First-principles data

formula, symmetry, method, remark, "energy of mixing ΔE_mix (reference states: Ba2TiSnO6 and Sr2TiSnO6, both in space group Fm-3m) [meV/atom]"
BaSrTiSnO6, #216, rigid-ion Morse (force field), doubtful: the cell and its end members may not have kept one structure, 4.221